First-principles data

1. amorphous In2O3, O atom (bonded to 3 In; to 4 In without the defect; 1.62 Å from the defect) at interstitial H (charge -1; as a hydroxyl; nearest metals In at 2.6 Å, In at 2.7 Å, In at 2.7 Å, In at 2.8 Å and In at 2.9 Å): HSE06 on r2SCAN geometries (remark: such values missed their lab check; a learned potential made the glass; it may ionize in a larger cell; metals trap two of the electrons, and in HSE06 such forms are almost never as stable as charge +1; includes a lasting rearrangement of the glass) quadrupole coupling C_Q of ¹⁷O 3.96 MHz
2. clean InP(110) surface, Sn atom (in C6H18N3Sn; bonded to 3 N) of reacted Sn(NMe2)4 (split into C6H18N3Sn (on In) and C2H6N (on P)), adsorbed at an areal density of 0.68/nm²: PBEsol ΔSCF on r2SCAN+rVV10 geometries (remark: its lab check passed, but had no case like this; its calibration, in a metal, may not carry over; other products may be lower) core-level Sn 3d5/2 binding energy (from the vacuum level of the adsorbate-free surface, calibrated to one measured line) 490.39 eV
3. non-crystalline In–Ga–Zn oxide with [In]:[Ga]:[Zn] = 4:1:1, In atom (with a share of the trapped electrons; neighbours O at 2.07, 2.10 and 2.19 Å; nearest metal In at 2.66 Å; 1.47 Å from the defect) at an O vacancy (charge 0; the missing O was bonded to 3 In; nearest metals In at 1.5 Å, In at 2.3 Å, In at 2.8 Å, In at 3.8 Å and In at 3.9 Å): HSE06 on r2SCAN geometries (remark: such values missed their lab check, which had only other elements; a learned potential made the glass; includes a lasting rearrangement of the glass) quadrupole coupling C_Q of ¹¹⁵In -479 MHz, field-gradient asymmetry η 0.29
4. single interstitial Mg atom in a-Zn2SiO4, average of the lowest-energy sites of the cells: DD-PBE0 on r2SCAN geometries (remark: not checked against measurements; a learned potential made the glass; charge or spin leaves the guest in some cells; a charge between them is left out, as it didn't stay on the guest) transition level above valence band (+2/0) 4.25 eV
5. wet-chemical scission of the organosilicate low-k model compound Si(OSiH3)(CH3)2–OSiH3 at its Si–O bond by two molecules of HF in aqueous medium, reactants plus 3 explicit H2O, preformed etchant complex conc. 1 M, associative mechanism, alt. to lowest path found: PBE0-D3(BJ)/SMD//B3LYP-D4 (remark: this method missed its lab check) Gibbs energy barrier at 25 °C (largest rise from the reactants or any minimum reached first) 85.0 kJ/mol
6. monoclinic HfO2, (H_i–Y_Hf) defect complex, charge +1, spin 1/2, about C1 symmetry, nucleus: O with 3 Hf at 2.06 to 2.16 Å, 2.64 Å from the atom with the most spin: r2SCAN on HSE06 geometries (remark: in a test radical the isotropic part was over 25% off the all-electron value) isotropic ¹⁷O hyperfine coupling a -19.4 MHz, axial ¹⁷O hyperfine coupling b (A∥ = a + 2b) -18.1 MHz
7. adsorbate-free Ge(100) with buckled Ge-Ge dimers in a p(2×2) arrangement, I atom (in I2Si; bonded to Si, and to Ge of the surface; one of 2 alike) of reacted SiI4 (split into I2Si (on Ge) and 2 × I (on Ge)), adsorbed at an areal density of 0.78/nm²: PBEsol ΔSCF on r2SCAN+rVV10 geometries (remark: its lab check passed, but had no case like this; other products may be lower) core-level I 3d5/2 binding energy (from the vacuum level of the adsorbate-free surface, calibrated to one measured line) 624.55 eV
8. bare W(110) slab, In atom (bonded to 4 W of the surface) of reacted InCl3 (split into In (on W) and 3 × Cl (on W)), adsorbed at an areal density of 0.88/nm²: r2SCAN ΔSCF on r2SCAN+rVV10 geometries (remark: its lab check passed, but had no case like this; its calibration, in a metal, may not carry over; other products may be lower) core-level In 3d5/2 binding energy (from the Fermi level, calibrated to one measured line) 443.12 eV
9. low quartz (SiO2), (Zr_Si–S_O) defect complex, total magnetic moment 1 μB for q = +3 and 0 μB for q = +2, metastable configuration at q = +3: HISS (remark: it has rearranged away from the named sites; an unsure charge correction; such barriers missed their lab check, and real ones can be far lower) classical capture barrier from the configuration-coordinate curves (hole capture at charge +2) 0.12 eV, Marcus capture barrier (hole capture at charge +2) 0.13 eV
10. Si (Fd-3m, no. 227), Zn dopant at an Si lattice site, 1/2⟨110⟩{001} Lomer edge dislocation,, Burgers vector 1/2⟨110⟩, line along ⟨110⟩, glide plane (001), core structure: 5/7 ring, one defect per 15.4 Å of line: r²SCAN (remark: the crystal between the cell's cores is strongly sheared) distance from Zn to its nearest atom (in the bulk, charge -1) 2.34 Å, Löwdin charge of Zn (in the bulk, charge -1) 1.25 e, Hirshfeld moment of Zn (in the bulk, charge -1) 0.12 μB
11. Sn–O bond-breaking reaction of HF with the Sn(CH3)(OH)2-OSn(OH)2CH3 cluster (Sn-oxo photoresist model) in water, 1 M etchant, 3 extra explicit solvent waters, competing path to the lowest found, bond from metal to incoming group forms first: LC-ωPBE-D3(BJ)/SMD//B3LYP-D4 (remark: this method missed its lab check; the metal has fewer neighbors than in many solids, so may react far more easily than its film; the metal may hold too few waters; ωB97M-V's barriers on metals are below measured ones; forms with a further bridge, which can be much lower, were left out) Gibbs energy barrier at 25 °C (largest rise from the reactants or any minimum reached first) 32.6 kJ/mol
12. non-crystalline In–Ga–Zn oxide with [In]:[Ga]:[Zn] = 2:1:3, In atom (bonded to 4 O; to 5 O without the defect; 2.46 Å from the defect) at an O vacancy (charge 0; the missing O was bonded to 3 In and 1 Zn; nearest metals In at 1.7 Å, Zn at 1.9 Å, In at 2.5 Å, In at 2.6 Å and In at 3.2 Å): LAK on r2SCAN geometries (remark: such values missed their lab check, which had only other elements; a learned potential made the glass; includes a lasting rearrangement of the glass; the sign means little, as η is near 1) quadrupole coupling C_Q of ¹¹⁵In 257 MHz
13. 4H-SiC (P63mc, no. 186), (V_C–N_C) defect complex, hk configuration on C sites, total magnetic moment 1 μ_B for q = +2 and 0 μ_B for q = +1: HISS (remark: a lower electronic state was found; the pair isn't bound at some charges; other motions may carry the capture; the carrier changes its orbital on the way; such barriers missed their lab check, and real ones can be far lower) Marcus capture barrier (electron capture at charge +2) 0.36 eV
14. 2D NbOClI of NbOI2 type with alternating Cl–I bridge order and metal pairing across Cl, in a form with the metals paired across the other halogen, from a polar start, on its own relaxed lattice: r²SCAN (remark: not checked against measurements) energy relative to the polar form 59.53 meV per 8-atom cell
15. Hf_1 on Mo(100): PBEsol (remark: probably depends on the cell's size) energy change on exchange with a surface atom -0.454 eV
16. non-crystalline In–Ga–Zn oxide with [In]:[Ga]:[Zn] = 1:3:2, Ga atom (bonded to 4 O; 3.60 Å from the defect) at an O vacancy holding one H (charge -1; as H on metal; the missing O was bonded to 2 Ga and 1 Zn; nearest metals Ga at 1.6 Å, Zn at 1.7 Å, Ga at 1.9 Å, Ga at 2.9 Å and Zn at 3.4 Å): r²SCAN (remark: not checked against measurements; a learned potential made the glass; it may ionize in a larger cell; metals trap two of the electrons, and in HSE06 such forms are almost never as stable as charge +1; without the cell's charged background, about 0.2 eV higher per unit of positive charge; with the core hole its sign may differ) initial-state Ga 1s binding-energy shift (relative to its element's mean in the defect-free film) -0.02 eV, initial-state Ga 1s binding-energy shift (relative to the same atom without the defect) -0.15 eV
17. TaN (P-62m, no. 189), La_Ta, lowest-energy inequivalent site: PBEsol on r2SCAN geometries (remark: not checked against measurements; may not be converged with the cell's size) solution energy (against bulk La and bulk Ta) 1.75 eV
18. Ru2Si (Pnma), free-standing 0.87 nm diameter [100] nanowire, 24 atoms per repeat, as Ru16Si8, 300 K, current along the wire: PBEsol on rescaled r2SCAN geometries (remark: not checked against measurements; partly reconstructed from the ideal cut) ballistic conductance (Fermi level shifted by -0.2 eV) 3.59 G₀, ballistic conductance (Fermi level shifted by -0.1 eV) 3.03 G₀, ballistic conductance (Fermi level shifted by +0.1 eV) 3.22 G₀, ballistic conductance (Fermi level shifted by +0.2 eV) 4.19 G₀
19. hydroxylated α-Al2O3(1-102) with 4.1 terminal and 4.1 bridging OH per nm², etch step *Al + *OH + HF(g) + H2O(g) → *Al-F + H2O(g) + H2O(g) (HF turning OH into H2O, with H2O as the proton's relay), supercell cross-section 1.22 nm²: r2SCAN+rVV10 highest occupied level of the slab (before the step, relative to vacuum) -6.54 eV, lowest unoccupied level of the slab (before the step, relative to vacuum) -1.35 eV, highest occupied level of the slab (after the step, with any gaseous product gone, relative to vacuum) -6.80 eV, lowest unoccupied level of the slab (after the step, with any gaseous product gone, relative to vacuum) -1.60 eV
20. shorted FeCAP made of (001)-oriented Pca21 ZrO2 and Au(111) electrodes, 8 cation planes thick, fcc Au strained to fit the film, abrupt single-domain model, polarization counted from cubic fluorite, at the interface that the polarization points away from: r2SCAN+rVV10 (remark: not checked against measurements; an electrode reconstructed; the film reconstructed here) distance from the film's outermost cations to the electrode's first plane 3.28 Å, buckling of the electrode's first plane 0.32 Å, Bader charge of the nearer half of the electrode 1.79 e/nm², mean Bader charge of the film's outermost O -1.21 e, greatest height of the film's O beyond its outermost cations 1.23 Å
21. fluorosilicate glass (SiOF) with 7% F (modelled as Si36F8O68), reaction Si-F + H2S → Si-SH + HF of one molecule with one Si-F bond, lowest found in a search over such bonds: PBE0-D3(BJ) on r2SCAN+rVV10 geometries (remark: the same calculation in r2SCAN+rVV10 missed its lab check on reaction energies; the glass is a bond-switching model) reaction energy (from the free gas and the empty glass, with the by-product removed to the gas, negative if favourable) 0.63 eV
22. amorphous GaZnO_x (Ga/Zn = 1/5), O atom (bonded to 1 Ga and 3 Zn at 1.90 to 2.12 Å), pristine, quenched model 5: LAK on r2SCAN geometries (remark: such values missed their lab check; a learned potential made the glass) quadrupole coupling C_Q of ¹⁷O 3.26 MHz
23. the gas-phase protolysis TaBr3I2 + HI → TaBr2I3 + HBr: transition-state theory with Eckart tunneling on r2SCAN-D4//ωB97X-D3(BJ) (remark: the same calculation in ωB97M-V missed its lab check on rates) log10 of the rate constant in cm³ molecule⁻¹ s⁻¹ (100 °C, high-pressure limit) -16.5, log10 of the rate constant in cm³ molecule⁻¹ s⁻¹ (200 °C, high-pressure limit) -16.0, log10 of the rate constant in cm³ molecule⁻¹ s⁻¹ (300 °C, high-pressure limit) -15.6, log10 of the rate constant in cm³ molecule⁻¹ s⁻¹ (400 °C, high-pressure limit) -15.3
24. the reaction RhCl(PF3)2* → Rh(PF3)2* + Cl* on Rh(211) precovered with 5.6 Cl per nm², 1.78 nm² cell: rev-vdW-DF2 (remark: this method missed its lab check on clean surfaces' barriers; the saddle has no imaginary mode on a rigid slab) energy of the transition state relative to the gas-phase reactant -2.63 eV
25. gas-phase dissociation of the loosely bound Mo(CO)5(PH3)⁻ complex into Mo(CO)5⁻ and PH3: ωB97M-V//ωB97X-D3(BJ) (remark: not checked against measurements) dissociation energy at 0 K 0.11 eV
26. monoclinic Ga2O3, Bi_Ga, 6-fold O-coordinated Ga site, mean distance 2.00 Å, total magnetic moment 1 μB for q = +1 and 0 μB for q = 0: HISS (remark: the host also self-traps holes; such values missed their lab check) emission width at 0 K (hole capture at charge 0) 0.54 eV
27. rutile GeO2 (P42/mnm), Fe on Ge's site, net spin 2 μB at charge 0 and 3 μB at charge -1, in a metastable form at charge -1: HISS + one-dimensional multiphonon theory with HSE06 coupling (remark: a lower electronic state was found; depends on where the coupling is taken; such values missed their lab check badly, and real capture can be far faster) direct multiphonon capture cross-section at 300 K (electron capture at charge 0) 8.6e-23 cm²
28. the reaction SiH(CH3)3* → Si(CH3)3* + H* on Ir(111) precovered with 7.8 CH3 per nm², 1.03 nm² cell: r2SCAN+rVV10//rev-vdW-DF2 (remark: the same calculation in rev-vdW-DF2 missed its lab check on clean surfaces' barriers; the barrier may be too high, as the path starts above the reactants' lowest state; the layer rearranges into a higher form than its reference, and a lower one may exist; the clean surface's value is doubtful) energy of the transition state less that on the clean surface, both relative to the gas 1.27 eV
29. wurtzite AlN (P63mc), Li on Al's site next to Mg on Al's site, in its lowest form at each charge: HSE06 (remark: the spin is unsure; not checked against measurements) lowest principal value of the elastic dipole (positive if it expands the crystal) (charge 0) 8.2 eV, middle principal value of the elastic dipole (positive if it expands the crystal) (charge 0) 14.4 eV, highest principal value of the elastic dipole (positive if it expands the crystal) (charge 0) 15.1 eV
30. heterobilayer of HfSSe over HfSe2, stacked AbC AcB, with atomic planes Se, Hf, S from the bottom up in the upper layer, site letters run upward, cations lowercase and anions uppercase, layers constrained to equal in-plane lattice constants: HSE06 on r2SCAN+rVV10 geometries (remark: not checked against measurements) calculated band gap 1.14 eV
31. O-deficient, Al-doped monoclinic ZrO2 (P21/c), 12.5% of cation sites holding Al and 3.12% of O sites empty for charge neutrality, lattice-matched to the polar phase's (001) plane under -2% biaxial strain, own minimum-energy orientation, cation disorder from a single Zr28Al4O62 SQS: PBEsol (remark: not checked against measurements) calculated band gap (counting any defect levels) 3.59 eV
32. non-crystalline In–Ga–Zn oxide with [In]:[Ga]:[Zn] = 1:4:1, O atom (bonded to 2 Ga and 1 Zn; 3.02 Å from the defect) at an O vacancy holding one H (charge -1; as H on metal; the missing O was bonded to 3 Ga and 1 Zn; nearest metals Ga at 1.5 Å, Ga at 1.8 Å, Zn at 2.2 Å, Ga at 2.4 Å and Zn at 3.4 Å): HSE06 on r2SCAN geometries (remark: such values missed their lab check; a learned potential made the glass; it may ionize in a larger cell; metals trap two of the electrons, and in HSE06 such forms are almost never as stable as charge +1) quadrupole coupling C_Q of ¹⁷O 6.79 MHz